hybrid DFT (HSE06) run on SnSi7 in Cmm2 finished: calculated band gap Eg = 0.64 eV